- the gas-phase dissociative electron attachment e⁻ + HfCl2(OH) → HfCl2 + OH⁻: r²SCAN-D4//ωB97X-D3(BJ) (remark: not checked against measurements) 0 K thermochemical threshold energy 4.20 eV
- α-cristobalite SiO2(101) slab with a single-silanol surface coverage of 4.9 per nm², ordered monolayer of the silanetriol C12H28O3Si (O-H* + R-Si(OH)3 → O-Si(OH)2R* + H2O, R = dodecyl), 2.45 molecules/nm², 1 per cell: BEEF-vdW on rev-vdW-DF2 geometries (remark: not checked against measurements; the silanes aren't cross-linked) energy change per molecule on reaction of the gas with the uncoated surface (negative if energy is released) -1.37 eV
- BN adsorbed on Si-terminated MnP-type RhSi(011) (axes b < a < c): rev-vdW-DF2 net Bader charge of the adsorbate -0.88 e, ΔΦ (after minus before adsorption) at one adsorbate per 1.58 nm² 0.17 eV, highest harmonic wavenumber of the adsorbate 1449 cm^-1
- titanium mononitride (TiN) in Fm-3m, O randomly substituted for N, c = 2.9/100 per lattice site, or 6% relative to N sites only, static ions, directional average: PBEsol + Kubo-Greenwood (remark: not checked against measurements) electrical resistivity in the T → 0 limit 13.6 μΩ-cm, specific residual resistivity of the defects ρ0/c 4.7 μΩ cm per % of sites